Al6Sb4AsP in C222; HSE06 hybrid DFT (remark: doubtful: it includes the strain energy of another functional's geometry); enthalpy of mixing ΔH_mix from the I-4m2 end members Al3Sb2P and Al3Sb2As -0.620 meV atom⁻¹